{"formula": "wurtzite gallium nitride", "case": "K_Ga defect, charge 0, spin 1, about Cs symmetry, nucleus: Ga with 4 N at 1.92 to 1.94 Å, 1.94 Å from the atom with the most spin, mean of 2 alike", "xc": "HSE06", "remark": "the isotropic part lacks core polarization", "principal ⁶⁹Ga hyperfine value (smallest in size) [MHz]": -44.7, "principal ⁶⁹Ga hyperfine value (middle in size) [MHz]": -45.7, "principal ⁶⁹Ga hyperfine value (largest in size) [MHz]": -47.3}
{"formula": "beta-gallium oxide", "sg": "C2/m", "case": "(Liᵢ–Zn_Ga) defect complex, charge +2, spin 1, on the Ga site with 4 O at a mean 1.84 Å, about Cs symmetry, nucleus: Ga with 4 O at 1.82 to 1.86 Å, 3.25 Å from the atom with the most spin, mean of 2 alike", "xc": "HSE06", "remark": "the isotropic part lacks core polarization", "principal ⁶⁹Ga hyperfine value (smallest in size) [MHz]": -9.87, "principal ⁶⁹Ga hyperfine value (middle in size) [MHz]": -10.5, "principal ⁶⁹Ga hyperfine value (largest in size) [MHz]": -10.7}
{"formula": "zinc-blende gallium phosphide", "sg": "F-43m", "case": "(V_P–Mg_Ga) defect complex, charge -3, spin 1/2, about Cs symmetry, nucleus: Ga with 4 P at 2.35 to 2.38 Å, 4.17 Å from the atom with the most spin, mean of 2 alike", "xc": "HSE06", "remark": "the isotropic part lacks core polarization", "principal ⁶⁹Ga hyperfine value (smallest in size) [MHz]": 122, "principal ⁶⁹Ga hyperfine value (middle in size) [MHz]": 124, "principal ⁶⁹Ga hyperfine value (largest in size) [MHz]": 143}
{"formula": "zinc-blende GaAs", "sg": "F-43m", "case": "Zn on Ga's site next to a vacancy of As, charge -1, spin 1/2, about Cs symmetry, nucleus: Ga with 3 As at 2.51 to 2.64 Å and 1 Ga at 2.88 Å, 3.55 Å from the atom with the most spin, mean of 2 alike", "xc": "HSE06", "remark": "this charge is never the stable one; the isotropic part lacks core polarization", "principal ⁶⁹Ga hyperfine value (smallest in size) [MHz]": 230, "principal ⁶⁹Ga hyperfine value (middle in size) [MHz]": 238, "principal ⁶⁹Ga hyperfine value (largest in size) [MHz]": 260}